According to binary-encounter-Bethe (BEB) theory on G0W0 levels//ωB97X-D3(BJ), gaseous SiCl3(OSiMe3) (name: trichloro(trimethylsiloxy)silane) (remark: this method missed its lab check) has a peak value of the total electron ionisation cross-section Q_ion of 26.4 Å².
At the r²SCAN level, substitutional Ag on the Zn site (Ag_Zn) in cubic ZnSe (total spin moment of 1 μB in the 0 charge state and 0 μB in the -1 charge state) (remark: such barriers missed their lab check, and real ones can be far lower) shows a ΔEb for h⁺ capture (Marcus), initial charge state -1 of 0.07 eV.
According to DD-r2SCAN, a pair made of an As vacancy defect and substitutional Si on the Al site (Vac_As–Si_Al) in zinc blende AlAs (ground-state configuration in each charge state) (remark: the pair may not be bound; not checked against measurements) has a relaxation volume at charge +2, Fermi level at the top of the valence band of -0.6 Å3, a charge-state +2 relaxation volume, Fermi level pinned to the conduction band edge of -6.4 Å3, a linear strain dependence of the formation energy under in-plane biaxial tension on (001), defect charge +2, Fermi level pinned at the valence band edge of 3 meV/%, a strain derivative of the defect formation energy for uniaxial stress along [110] (tensile strain positive), charge state +2, EF at the VBM, minimum over defect orientations of 0 meV/% and an upper limit over orientations of the formation energy vs. tensile strain slope, uniaxial stress along [110], charge +2, Fermi energy at the valence band edge of 3 meV/%.
According to ωB97M-V//ωB97X-D3(BJ), the gas-phase dissociative electron attachment e⁻ + BMe2(hfac) → BMe2 + hfac⁻ (hfac: hexafluoroacetylacetonato) (remark: not checked against measurements) has a thermochemical onset at 0 K of 1.67 eV.
According to harmonic transition-state theory on r2SCAN+rVV10//rev-vdW-DF2, AlI3* dissociating to AlI2* + I* on Al/Ni-terminated NiAl(110) at 2.4 acac/nm² (1.64 nm² cell, acac: acetylacetonate) (remark: the same calculation in rev-vdW-DF2 missed its lab check on clean surfaces' barriers; the saddle has no imaginary mode on a rigid slab; DFT didn't follow the whole path; may be too fast, as any rise to the separated fragments isn't counted) has a log10 of the reactive sticking probability at 300 °C, assuming no blocking by the layer of 0.0.
At the PBE0-D3(BJ) on r2SCAN+rVV10 geometries level, the reaction Te-O + NH3 → Te-NH2 + H-O of one molecule with one Te-O bond in non-crystalline TeO2 (one site chosen for a low-lying TS, d(Te–O) = 1.95 Å, ∠Te–O–Te = 134°, 4 O on the attacked Te, 2 Te on the leaving O) (remark: a learned potential made the glass; leaves out any barrier to the bond's final parting) shows a theoretical Γ-point band gap of the cell at the transition state of 4.55 eV.
At the binary-encounter-Bethe (BEB) theory on Hartree-Fock orbitals with an ωB97M-V threshold level, gaseous Mn(iPr-amd)2 (name: bis(N,N'-diisopropylacetamidinato)manganese) (remark: not checked against measurements; its ionization threshold is unsure) shows a peak value of the total electron ionisation cross-section Q_ion of 51.8 Å² and an electron energy at the ionization cross section maximum of 78 eV.
According to GGA-PBEsol, the band of the bend of OH bonded to In and Zn (the higher in wavenumber of 2 such; one mode per cell) at the reacting site after the step O-H* + O-SiH2(NHtBu)* → (O)2SiH2* + tBuNH2 (earlier: SiH2(NHtBu)2 binds at O-H and loses NHtBu as tBuNH2) on InGaZnO4 (amorphous, surface OH: 6.9 nm⁻²) (simulation cell of 1.2 nm²) (remark: not checked against measurements; one small patch, and a learned potential made the glass; the product may have lower forms) has an out-of-plane IR intensity per cell of 0.4 km/mol.
According to G0W0@ωB97X-D3(BJ)//ωB97X-D3(BJ), gaseous PtO(OH)2 (name: dihydroxooxoplatinum) (remark: not checked against measurements) has a binding energy of occupied level 1, counted from the highest, with levels of like energy grouped of 9.5 eV, a binding energy of occupied level 2, counted from the highest, with levels of like energy grouped of 11.0 eV, a binding energy of occupied level 3, counted from the highest, with levels of like energy grouped of 11.5 eV, a binding energy of occupied level 4, counted from the highest, with levels of like energy grouped of 12.0 eV, a binding energy of occupied level 5, counted from the highest, with levels of like energy grouped of 12.9 eV and a binding energy of occupied level 6, counted from the highest, with levels of like energy grouped of 14.3 eV.
According to RPBE//rev-vdW-DF2, the reaction Hdmap* → dmap* + H* on Al/Cu-terminated θ-CuAl2(101) (Hdmap: 1-dimethylamino-2-propanol, dmap: 1-dimethylamino-2-propoxide) has an energy barrier for the surface reaction from the adsorbed initial state of 0.43 eV and an apparent activation energy relative to the gas-phase reactant of 0.27 eV.
At the RPBE//rev-vdW-DF2 level, the Rh adatom on O-precovered Rh(211) (15.0 O/nm²) (A = 1.07 nm²) (remark: the same calculation in rev-vdW-DF2 missed its lab check on clean surfaces; the surface itself rearranges; the layer rearranges into a higher form than its reference, and a lower one may exist; the search may have missed a lower arrangement of the layer) shows an E_f vs. bulk Rh of 0.21 eV and an adsorption energy penalty vs. the clean surface (positive = weaker binding) of -0.13 eV.
At the PBEsol ΔSCF on r2SCAN geometries level, a pair made of a H interstitial and substitutional Hf on the Zr site (H_i–Hf_Zr) in m-ZrO2 (charge -1, atom: Zr with 1 H at 2.00 Å and 7 O at 2.07 to 2.36 Å, 2.0 Å from the defect) (remark: such values missed their lab check, which had only other elements) shows a Zr 3d core-level shift (CLS) referenced to the ideal bulk crystal of -0.52 eV.